1. BiSnPdBa (Cmcm): r2SCAN+rVV10 (remark: metallic, and in good metals electrons carry most of the heat) Pugh ratio (K/G) 2.48, longitudinal wave velocity 3.27 km s⁻¹, transverse acoustic velocity 1.68 km s⁻¹, average sound velocity 1.88 km s⁻¹, Debye temperature (ΘD) 182 K, κL,min 0.39 W/(m K)
2. VRuCl₆ (P31m): r2SCAN+U+rVV10 shifted to the HSE06 gap index of refraction at 589 nm for light polarized perpendicular to the c-axis 2.14, refractive index nc at 589 nm 3.61
3. AmCs₂F₈ (I4/mmm): r2SCAN ab-plane effective electron mass 27 mₑ, effective electron mass in the c direction 19 mₑ
4. UAg₃Ba₂S₆ (C2/m): r2SCAN+rVV10 dNN(Ag–S) 2.50 Å, dNN(U–S) 2.57 Å, dNN(Ba–S) 3.07 Å